Simulation summary

4H-SiC (space group P63mc), vacancy of C next to interstitial H, on the quasi-cubic site of C, net spin 1 μB at charge +2 and 0 μB at charge +1, in a metastable form at charge +2 by HISS (remark: one charge is never the lowest (negative U); one vibration describes it poorly; such values missed their lab check) => Huang–Rhys factor S for relaxation in charge state +2 from the geometry of charge state +1 28, effective phonon energy ħΩ in charge state +2, along the +2/+1 configuration coordinate 33 meV, Huang–Rhys factor S for relaxation in charge state +1 from the geometry of charge state +2 15, effective phonon energy ħΩ in charge state +1, along the +2/+1 configuration coordinate 49 meV, PL band width W(0 K) for electron capture by the +2 state 0.30 eV
sapphire (Al2O3), Fe interstitial (Fe_i), net spin 1 μB at charge -1 and 2 μB at charge -2 by HSE (remark: one charge is never the lowest (negative U); the spin is unsure; a lower electronic state was found; one vibration describes it poorly; such values missed their lab check) => Huang–Rhys factor S for relaxation in charge state -1 from the geometry of charge state -2 37, effective phonon energy ħΩ in charge state -1, along the -1/-2 configuration coordinate 41 meV, effective phonon energy ħΩ in charge state -2, along the -1/-2 configuration coordinate 43 meV
m-ZrO2, Mg on the Zr site (Mg_Zr), net spin 0 μB at charge 0 and 1 μB at charge -1 by r²SCAN (remark: one charge is never the lowest (negative U); one vibration describes it poorly; from an extrapolated curve; such values missed their lab check) => Huang–Rhys factor S for relaxation in charge state 0 from the geometry of charge state -1 23, Huang–Rhys factor S for relaxation in charge state -1 from the geometry of charge state 0 110
ZrSiO4 (space group I4_1/amd), Zr vacancy defect (Vac_Zr), net spin 0 μB at charge 0 and 1 μB at charge -1, in a metastable form at charge -1 by HISS (remark: a lower electronic state was found; one charge is never the lowest (negative U); one vibration describes it poorly; such values missed their lab check) => Huang–Rhys factor S for relaxation in charge state 0 from the geometry of charge state -1 39, effective phonon energy ħΩ in charge state 0, along the 0/-1 configuration coordinate 69 meV, Huang–Rhys factor S for relaxation in charge state -1 from the geometry of charge state 0 100, effective phonon energy ħΩ in charge state -1, along the 0/-1 configuration coordinate 39 meV